Simulation summary

We ran DFT (PBEsol) on Al4SiC4 in P63mc (-3% biaxial strain in the (0001) plane, other dimensions held) and found that its electron effective mass is 0.33 electron masses.
We ran HLE17 on I$_2$La$_2$Pb in R-3m and found that its median energy of the optical transitions is 1.207 eV.
We ran MACE-MPA-0 (machine-learned potential) on AlIn$_3$O in Pm-3m (on the lattice of Sc3AlO) and found that its longitudinal speed of sound in a polycrystal is 3.388 km/s, its transverse speed of sound in a polycrystal is 2.375 km/s and its elastic Debye temperature is 298.6 K.
When PdAuIn in I4mm (-1.5% uniaxial strain along [001]) is calculated with DFT (r2SCAN), the volume is 18 Å³ per atom.